Simulation summary

compound & case & functional & remark & initial-state chemical shift of the carbon 1s binding energy for one atom 0.9 Å from the centre of the defect, referenced to the perfect lattice [eV] & initial-state chemical shift of the carbon 1s binding energy for one atom 1.5 Å from the centre of the defect, referenced to the perfect lattice [eV] & carbon 1s initial-state chemical shift in binding energy, referenced to the perfect lattice and averaged over the 2 atoms in the lower-valued of 2 distinct sets lying 2.1 Å from the centre of the defect [eV] & initial-state C 1s core-level shift (CLS, binding-energy scale) from pristine bulk for one atom in the shell 2.1 Å from the defect center, higher in value of the shell's 2 site classes [eV] & initial-state chemical shift of the carbon 1s binding energy for one atom 2.9 Å from the centre of the defect, referenced to the perfect lattice [eV] & mean initial-state C 1s binding energy shift of 2 atoms at 3.7 Å from the defect centre, relative to the pristine crystal [eV] \\
\hline
4H-carborundum & pair made of a C self-interstitial and vanadium incorporated on the Si sublattice, 4H, q = +3, Si site (4 × C at 1.88–1.89 Å) & r²SCAN & such values missed their lab check & 3.83 & 3.11 & 1.68 & 2.29 & 2.57 & 0.97 \\